Calculated properties

Formula, Symmetry, Case, Theory, Remark, Result, measured
2H-BaMnO3, "P63/mmc, #194", -, r²SCAN+U, -, net magnetization 0.0 μB per atom, -
Cs2HgPb, "Cmcm, #63", start: r²SCAN, G0W0@r²SCAN, -, smallest vertical quasi-particle gap at the G₀W₀ level with an r²SCAN reference 0.79 eV; smallest vertical gap minus band gap by single-shot GW on r2SCAN orbitals 0.00 eV, -
CaFe2Ge2, "C2/m, #12", -, r²SCAN, -, E_f -0.3 eV atom⁻¹, -
BaGeSr, "Pnma, #62", -, r²SCAN, -, E_f -0.7 eV atom⁻¹, -
Be2S5ScSm, "P-4m2, #115", -, r²SCAN+rVV10, 4f levels left out, theoretical electronic band gap 0.0 eV, -
Al3Se6Y, "R-3m, #166", -, r²SCAN+rVV10, the magnetic order is undecided, net magnetization 0.0 μB per atom, -
Ag2InO6Sb, "Imma, #74", -, r²SCAN+rVV10, -, net magnetization 0.0 μB per atom, -
CsGe2Te3Tl, "P213, #198", -, r²SCAN+rVV10, -, net magnetization 0.0 μB per atom, -
Sr2Be3Al2B2O11, I-4m2, no spin, r²SCAN, -, mean atomic volume 9 Å³/atom, -
GeNi2Te5, "P-3m1, #164", -, r²SCAN+rVV10, -, mass density 7.13 g/cm³; energy relative to competing phases 17 meV per atom; cohesive energy per atom 3.48 eV atom⁻¹; density of states at the Fermi level 0.47 per eV per atom, -
IrO5Ru2, "C2/m, #12", -, r²SCAN, -, theoretical electronic band gap 0.0 eV, -
Fe4Ir9Rh3, "P4/mmm, #123", -, r²SCAN, -, modulus of rigidity (G) 155 GPa; tensile modulus 395 GPa, -
CoSO3·5H2O, "P1, #1", -, r²SCAN+rVV10, -, mean atomic volume 8 Å³/atom, -
Fe4Mn3, "I4/mmm, #139", -, r²SCAN, -, E_f 0.1 eV atom⁻¹, -
CaFe3La2Ru3Si6, "I-4m2, #119", -, r²SCAN, -, maximum magnetic moment on an individual atom 2.46 μB; spontaneous magnetization 0.00 T; modulus of the electron spin polarization P(EF) 0.00 %; energy gain of the FM state over the most stable alternative spin configuration -53 meV per magnetic atom, -
As2Ba3, "P-3m1, #164", no spin, r²SCAN, -, mass density 4.88 g/cm³; cohesive energy per atom 3.69 eV atom⁻¹, As2Ba3 (phase not stated): density = 4.1 g/cm³ (288 K)
BiCuO2, R-3m, -, r²SCAN+rVV10, -, mean atomic volume 17 Å³/atom, -
MgTa2Mn, P4/nmm, -, r²SCAN, the magnetic order is undecided, net magnetization 0.1 μB per atom, -
C2FeHf2V3, "P4mm, #99", "double counting: fixed, bands: pbesol, kelvin: 600", "PBEsol+DMFT at 600 K with a fixed double counting, paramagnetic", -, "DMFT-calculated electronic gap of the paramagnet 0.0 eV; m*/m_DFT from DMFT 1.51; DMFT Sommerfeld coefficient Cel/T per formula unit 21.1 mJ/(mol K²); max. long-lived local moment mz (DMFT, PM phase) 0.54 μB; largest instantaneous local magnetic moment along one axis from DMFT 1.89 μB", -
F3Sc, "P3121, #152", -, r²SCAN, -, modulus of rigidity (G) 13 GPa; tensile modulus 36 GPa, -
CoGaSb2, "P-1, #2", -, r²SCAN+rVV10, -, mean atomic volume 21 Å³/atom, -
Cr4FeNaS8, "Cm, #8", -, r²SCAN, -, modulus of rigidity (G) 32 GPa; tensile modulus 82 GPa, -
Ag3GaO4Pd, "P-1, #2", -, r²SCAN, -, mean atomic volume 13 Å³/atom, -
CuGe3, "Pmma, #51", -, r²SCAN, -, E_f 0.1 eV atom⁻¹, -
(11-23) Hf3O surface, "R-3c, #167", -, GGA-PBEsol, -, WF 3.9 eV, -
monazite-type CaO4Se, -, -, r²SCAN, -, net magnetization 0.0 μB per atom, -
CaN2Sn, "I-42d, #122", -, r²SCAN+rVV10, -, E_f -0.6 eV atom⁻¹, -
Li9Ca2AlNF13, I4/mmm, -, r²SCAN, -, net magnetization 0.0 μB per atom, -
N2TiZn, "Pmc21, #26", -, r²SCAN, -, theoretical electronic band gap 2.2 eV, -
AgCo2InTe6, "P1, #1", -, r²SCAN+rVV10, -, mean atomic volume 27 Å³/atom, -
Co2Se5Y2, "Imm2, #44", -, r²SCAN+rVV10, -, maximum magnetic moment on an individual atom 2.27 μB; spontaneous magnetization 0.00 T; energy gain of the FM state over the most stable alternative spin configuration -170 meV per magnetic atom, -
Sc2Zr4O8Se2S, P3m1, -, r²SCAN+rVV10, -, bulk modulus 88 GPa, -